Simulation summary

r2SCAN run on amorphous In-Zn oxide (In:Zn = 1:1), O atom (bonded to 4 In; 3.05 Å from the defect) at interstitial H (charge -1; as a hydroxyl; nearest metals In at 2.6 Å, In at 2.6 Å, Zn at 2.7 Å, In at 2.7 Å and In at 2.9 Å) (remark: not checked against measurements; a learned potential made the glass; it may ionize in a larger cell; metals trap two of the electrons, and in HSE06 such forms are almost never as stable as charge +1; without the cell's charged background, about 0.2 eV higher per unit of positive charge; with the core hole its sign may differ) finished: initial-state chemical shift of the O 1s binding energy from its mean in the defect-free film = 0.30 eV, change in the atom's initial-state O 1s binding energy on introducing the defect = -0.04 eV
PBEsol ΔSCF on r2SCAN+rVV10 geometries run on low-cristobalite SiO2 (101) facet terminated by single silanols at 4.9/nm², Hf atom (in C13H17HfO; bonded to O and 10 C, and to O of the surface) of the adsorbed product of the step O-H* + Hf(MeCp)2Me(OMe) → O-Hf(MeCp)2(OMe)* + CH4, surface coverage 0.61 nm⁻² (remark: its lab check passed, but had no case like this; its calibration, in a metal, may not carry over; the product may have lower forms; less sure for a transition metal in a compound) finished: Hf 4f7/2 BE (vs. E_vac of the adsorbate-free surface, one-point calibration to experiment) = 21.58 eV
HSE06 run on rutile SnO2 (space group P42/mnm), vacancy of Sn, charge -2, spin 1, about Ci symmetry, nucleus: Sn with 6 O at 1.93 to 2.12 Å, 2.1 Å from the atom with the most spin, mean of 2 alike (remark: this charge is never the stable one; the isotropic part lacks core polarization) finished: isotropic component of the tin-119 hyperfine tensor = 79.9 MHz, axial component b of the tin-119 hyperfine tensor (A∥ = A_iso + 2b) = 3.15 MHz
r2SCAN+rVV10 run on AlCl3 adsorbed on bare diamond(100), with symmetric dimers (2×1), coverage 0.99 per nm², intact (remark: this method missed its lab check; a lower magnetic state wasn't used; partly dissociated, with a bond stretched by over 18%) finished: adsorption energy using one-half the total energy of free Al2Cl6 as the zero = -1.57 eV
PBE0-D3(BJ)//ωB97X-D3(BJ) run on gas-phase NbF2Cl3 fragmenting into NbF2Cl2 and atomic chlorine (remark: not checked against measurements) finished: bond dissociation energy at 0 K = 3.21 eV
RPBE at r2SCAN's lattice run on monoclinic hafnium dioxide (space group P21/c, monoclinic), Si_Hf–O_i center, charge -2, at a 3-fold site of O, C1 symmetry, local vibrational mode: the highest of 3, mainly a stretch of O-Si (remark: its lab check passed, but had no case like this) finished: harmonic vibrational wavenumber = 951 cm^-1
r2SCAN run on In-Ga-Zn oxide (amorphous, 2:3:1 metal atomic ratio), O atom (bonded to 1 In and 2 Ga; 2.69 Å from the defect) at interstitial H (charge -1; as a hydroxyl; nearest metals Ga at 2.5 Å, In at 2.5 Å, Ga at 2.6 Å, Ga at 3.0 Å and Ga at 3.0 Å) (remark: such values missed their lab check; a learned potential made the glass; it may ionize in a larger cell; metals trap two of the electrons, and in HSE06 such forms are almost never as stable as charge +1) finished: ¹⁷O quadrupolar coupling constant C_Q = 5.41 MHz, quadrupolar asymmetry parameter η_Q = 0.04
r2SCAN-D4//ωB97X-D3(BJ) run on reaction VOCl3(g) + SiH4(g) → VO(SiH3)Cl2(g) + HCl(g) (remark: not checked against measurements; a species has a lower, rearranged form) finished: reaction enthalpy ΔH_r (298 K) = 125.1 kJ/mol